Computed values

When trigonal Mn2Ga2Ge in P-3m1 is calculated with AM05, the net spin moment is 0.74 Bohr magnetons per atom.
In experiments on ZnS (phase not stated), the band gap is 3.66 eV (300 K, direct). When rhombohedral ZnS in R-3m is calculated with r2SCAN+rVV10, the computed energy gap is 2.57 eV.